DFT results

When Ba7Al4Sb9 (Pmmn, #59) is calculated with r²SCAN+rVV10, the barium 5d density of states at the Fermi energy per eV per barium atom is 0.005, the aluminum 3p density of states at the Fermi energy per eV per aluminum atom is 0.014, the antimony 5s density of states at the Fermi energy per eV per antimony atom is 0.004 and the antimony 5p density of states at the Fermi energy per eV per antimony atom is 0.040.
We ran HSE on RbFeH4 (C2/m, #12) and found that its computed E_g (direct) is 0.93 eV.
When MgPtSi (Pnma) is calculated with r²SCAN, the d_NN(Pt–Si) is 2.41 Å and the d_NN(Mg–Si) is 2.80 Å.
We ran r²SCAN on LaGa (Pm-3m, #221) and found that its spectral position of the reflectivity minimum is 630 nm and its reflectivity at the dip is 58 %.
We ran r²SCAN on Yb2LuBiO6 (P2_1/c, #14) and found that its mean Bader charge on ytterbium atoms is 2.10 e, its mean Bader charge on lutetium atoms is 2.18 e, its mean Bader charge on bismuth atoms is 1.91 e and its mean Bader charge on oxygen atoms is -1.38 e.
We ran r²SCAN on Pd6Ag3Ge (P21/m) and found that its number of 4d electrons per palladium atom in filled states is 9.4, its E_F-referenced center of mass of the occupied Pd 4d partial DOS is -2.48 eV, its number of 4d electrons per silver atom in filled states is 9.8, its E_F-referenced center of mass of the occupied Ag 4d partial DOS is -4.25 eV, its number of 4s electrons per germanium atom in filled states is 1.4 and its E_F-referenced center of mass of the occupied Ge 4s partial DOS is -9.34 eV.
We ran r²SCAN with spin–orbit coupling on SrMgSbI (R-3m, #166) and found that its r2SCAN E_g w/ SOC is 1.64 eV.
We ran r²SCAN on Ta2ZnAl3 (P63/mmc) and found that its spectral reflectance R(λ) at 450 nm is 50 %, its spectral reflectance R(λ) at 550 nm is 50 %, its spectral reflectance R(λ) at 633 nm is 53 % and its spectral reflectance R(λ) at 650 nm is 54 %.
When tolovkite (IrSbS) is calculated with r²SCAN shifted to the HSE06 gap, the zero-frequency electronic refractive index is 3.65, the ε_∞ is 13.3, the RI at 589 nm is 4.26, the photon energy at which the direct absorption coefficient reaches 1 μm⁻¹ is 2.33 eV, the computed absorption onset relative to the band gap is 0.12 eV and the photon energy at which the direct absorption coefficient reaches 10 μm⁻¹ is 2.51 eV.
When IrSi3P3 (P21) is calculated with r²SCAN, the mean Bader charge on iridium atoms is -0.97 e, the mean Bader charge on silicon atoms is 1.68 e and the mean Bader charge on phosphorus atoms is -1.36 e.
We ran r²SCAN on MgAu5Al (P4/mmm, #123) and found that its zz component of the Mg electric-field-gradient tensor in its principal axis system is 0.02 ×10²¹ V/m², its zz component of the Al electric-field-gradient tensor in its principal axis system is 1.09 ×10²¹ V/m², its EFG asymmetry parameter η at the Al site is 0.00, its Al NQCC (absolute value) is 3.85 MHz and its highest-frequency Al NQR line is 1.15 MHz.
We ran r²SCAN on Ba2Sr2Pt3 (C2/m, #12) and found that its Im ε_inter at ħω = 3 eV is 9.7 and its Im ε_inter at ħω = 5 eV is 5.1.
We ran r²SCAN on Ca5Al2As6 (Pbam, #55) and found that its electron effective mass along b is 0.28 m₀, its electron m* (∥ c) is 0.34 m₀ and its electron effective mass m_e* along the a direction is 1.7 m₀.
When HfTiGe2O8 (I-4m2) is calculated with r²SCAN, the average volume of hafnium atoms by Bader partitioning is 9.4 Å³, the average volume of titanium atoms by Bader partitioning is 7.1 Å³, the average volume of germanium atoms by Bader partitioning is 7.8 Å³ and the average volume of oxygen atoms by Bader partitioning is 12.6 Å³.
We ran HSE on Mn7W(PO4)12 (P1) and found that its computed energy gap for one spin direction is 3.15 eV.
We ran r²SCAN on KPdF3 (Pm-3m, #221) and found that its average volume of potassium atoms by Bader partitioning is 20.0 Å³, its average volume of palladium atoms by Bader partitioning is 14.0 Å³ and its average volume of fluorine atoms by Bader partitioning is 14.5 Å³.
We ran r²SCAN on Sc6CS2 (P2_1/c, #14) and found that its bulk modulus is 82 GPa.
We ran r²SCAN on MgHf3Zr2N6 (C2/m, #12) and found that its colour parameter L* is 88, its CIELAB a* (+ red, − green) is -9, its color parameter b* is 33 and its metric chroma C*_ab is 35.
We ran r²SCAN on EuCu5Al7 (Imm2) and found that its g(E_F) is 0.29 per eV per atom.
When Rh4PdAl5 (P4/mmm, #123) is calculated with r²SCAN, the average volume of rhodium atoms by Bader partitioning is 21.6 Å³, the average volume of palladium atoms by Bader partitioning is 21.1 Å³ and the average volume of aluminum atoms by Bader partitioning is 5.3 Å³.
When MgVF6 (C2/m) is calculated with r²SCAN+U, the net spin moment is 0.12 μ_B/atom.
When VCoNiZn (P4mm, #99) is calculated with r²SCAN (remark: elastically unstable), the ρ_calc is 8.20 g/cm3.
We ran r²SCAN with spin–orbit coupling on Na2Y2HfS6 (C2/m, #12) and found that its SOC-induced split-off energy of the valence band is 0.13 eV, its energy separation of the spin-split valence bands is 0.00 meV, its VB spin-splitting coefficient α is 0.00 eV Å, its CB spin splitting is 0.00 meV and its coefficient α of the linear-in-k spin splitting in the conduction band is 0.00 eV Å.
When In3Sn2 (R-3m, #166) is calculated with r²SCAN, the Im ε_inter at ħω = 0.5 eV is 170, the Im ε_inter at ħω = 0.75 eV is 83, the Im ε_inter at ħω = 1 eV is 48, the Im ε_inter at ħω = 1.25 eV is 34, the Im ε_inter at ħω = 1.5 eV is 32 and the Im ε_inter at ħω = 2 eV is 19.